First-principles data

We ran r²SCAN on Hf₃Ti₂In₃ (space group Immm, no. 71) and found that its ΔHf is -0.21 eV atom⁻¹.
When K₆H₄ClF (space group C2/m, no. 12) is calculated with PET-MAD-S 1.6 (machine-learned potential), the ΔHf is -1.04 eV atom⁻¹.
We ran vdW-DF-C09 on Zr₄NbC₄ (space group I4/m, no. 87) and found that its ΔHf is -0.88 eV atom⁻¹.
When Mn₃Pt (space group Pm-3n, no. 223) is calculated with LAK, the ΔHf is -0.31 eV atom⁻¹.
We ran OFR2 on MgCu₅ (space group P-62m, no. 189) and found that its ΔHf is -0.02 eV atom⁻¹.
We ran OFR2 on V₆CoPd (space group Pm-3, no. 200) and found that its ΔHf is -0.16 eV atom⁻¹.
We ran HSE on PbSn2ZnS4 (space group P2/m) (remark: doubtful: it includes the strain energy of another functional's geometry) and found that its ΔHf is -0.37 eV atom⁻¹.
We ran r²SCAN on SrAuGa₆ (space group P4/mmm, no. 123) and found that its ΔHf is -0.39 eV atom⁻¹.
We ran MACE-MPA-0 (machine-learned potential) on Ir2PtNi (space group P4/mmm) and found that its ΔHf is 0.09 eV atom⁻¹.
We ran rMS-RPBEl on MnPtNi₂ (space group P4/mmm, no. 123) (remark: doubtful: it includes the strain energy of another functional's geometry) and found that its ΔHf is -0.33 eV atom⁻¹.
We ran LDA on ZnGa₂SnO₆ (space group R3, no. 146) (remark: doubtful: it includes the strain energy of another functional's geometry) and found that its ΔHf is -2.00 eV atom⁻¹.
When C₉H₇P₃ (space group P-1, no. 2) is calculated with HSE06+D3(BJ), the ΔHf is 0.32 eV atom⁻¹.
When Sn₃PtS₆Se₂ (space group P3m1, no. 156) is calculated with rev-vdW-DF2, the ΔHf is -0.45 eV atom⁻¹.
We ran HSE06+D3(BJ) on AlSbSe₂Te (space group P3m1, no. 156) and found that its ΔHf is -0.52 eV atom⁻¹.
We ran HSE on WSi (space group P4/nmm, no. 129) (remark: doubtful: it includes the strain energy of another functional's geometry) and found that its ΔHf is -0.26 eV atom⁻¹.
When CaIrIn₂ (space group Cmcm, no. 63) is calculated with SevenNet-l3i5 (machine-learned potential), the ΔHf is -0.46 eV atom⁻¹.
When Cu₄Ag₃Sn₃ (space group P3m1, no. 156) is calculated with OFR2 (remark: doubtful: it includes the strain energy of another functional's geometry), the ΔHf is 0.14 eV atom⁻¹.
We ran HSE on Pb₂SiC (space group R3m, no. 160) and found that its ΔHf is 0.70 eV atom⁻¹.
When MgZn₅Se₄Te₂ (space group P31m, no. 157) is calculated with r²SCAN, the ΔHf is -0.84 eV atom⁻¹.
When Mo₄Ir₂PtAg (space group Pmm2, no. 25) is calculated with SCAN (remark: doubtful: it includes the strain energy of another functional's geometry), the ΔHf is -0.18 eV atom⁻¹.
When AgCu2GaSe4 (space group I-42m) is calculated with GGA-PBEsol, the ΔHf is -0.25 eV atom⁻¹.
We ran rSCAN on MgLi₂GeSe₄ (space group I-42m, no. 121) (remark: doubtful: it includes the strain energy of another functional's geometry) and found that its ΔHf is -1.05 eV atom⁻¹.
When C₂H₇ClN₄O₄S (space group P-1, no. 2) is calculated with rVV10, the ΔHf is -0.25 eV atom⁻¹.
We ran LDA on TaPdCuIn (space group F-43m) and found that its ΔHf is -0.11 eV atom⁻¹.
When HfZrSi₂O₈ (space group P-42m, no. 111) is calculated with GGA-PBEsol, the ΔHf is -2.74 eV atom⁻¹.
We ran GGA-PBEsol on BePb₃S₂Se₂ (space group R3m, no. 160) and found that its ΔHf is -0.37 eV atom⁻¹.
When C₂N₂S (space group Cmce, no. 64) is calculated with rVV10, the ΔHf is 0.50 eV atom⁻¹.
When Co2Al3 (space group P-3m1) is calculated with PET-OMat-S (machine-learned potential), the ΔHf is -0.45 eV atom⁻¹.
We ran LDA on TaP (tantalum phosphide) (space group I4₁md, no. 109) and found that its ΔHf is -1.04 eV atom⁻¹.
When Ga2Ge2Te7 (space group C2/m) is calculated with r²SCAN, the ΔHf is 0.04 eV atom⁻¹.
When Ca₅PdAg₄ (space group P4/mmm, no. 123) is calculated with r²SCAN+SOC, the ΔHf is -0.36 eV atom⁻¹.
We ran r²SCAN on CsSnI₂Br (space group Pmmm, no. 47) and found that its ΔHf is -1.25 eV atom⁻¹.